Calculated properties

| crystal | symmetry | system | method | remark | mean Fermi velocity v_F [×10⁵ m/s] |
|---|---|---|---|---|---|
| RuSb | Pnma, No. 62 | r²SCAN geometry, b < a < c setting | r²SCAN with spin–orbit coupling | - | 3.49 |
| ScAlGe | Cmcm, No. 63 | geometry optimized at the r²SCAN level, axis convention a < c < b | GGA-PBEsol | - | 6.09 |
| WP2 (tungsten diphosphide) | C2/m, No. 12 | r2SCAN-optimized geometry with lattice parameters b < c < a | r²SCAN with spin–orbit coupling | - | 4.43 |
| Y3Rh3Ga8 | Immm, No. 71 | r2SCAN-relaxed structure, a < b < c | LAK | - | 4.07 |
| hexagonal BaZrSe3 | P63/mmc | r2SCAN structure | r²SCAN with spin–orbit coupling | without dispersion, so weakly bound layers or chains may lie too far apart; its Fermi surface is small, so slight doping could change this greatly; it has a gap, or nearly one, in some functional, so may be no metal | 1.92 |
| Ca2Au2Pb | P4/mbm, No. 127 | at the r2SCAN equilibrium geometry | HSE | - | 10.2 |
| La5Pb3P | P63/mcm | r2SCAN structure | GGA-PBEsol | its Fermi surface is small, so slight doping could change this greatly | 1.83 |
| CaTl3 | Pm-3m | r2SCAN structure | GGA-PBEsol | - | 10.5 |
| La4Pb3 | I-43d, No. 220 | at the r2SCAN equilibrium geometry | GGA-PBEsol | its Fermi surface is small, so slight doping could change this greatly; it has a gap, or nearly one, in some functional, so may be no metal | 3.15 |
| NiRhAs | P4/nmm, No. 129 | at the r2SCAN equilibrium geometry | GGA-PBEsol | - | 6.20 |
| YCuAs2 | P4/nmm, No. 129 | at the r2SCAN equilibrium geometry | r²SCAN with spin–orbit coupling | - | 11.7 |
| RhBi2 | P-1 | r2SCAN structure, axes a < b < c | GGA-PBEsol | without dispersion, so weakly bound layers or chains may lie too far apart | 4.81 |